r2SCAN gives an O atom (bonded to 2 Ga and 1 Zn at 1.86 to 2.04 Å) in amorphous InGaZnO4 of low density (5.24 g/cm³) (defect-free, quenched sample 4) (remark: such values missed their lab check; a learned potential made the glass) a quadrupole coupling C_Q of ¹⁷O of 6.23 MHz and a field-gradient asymmetry η of 0.31.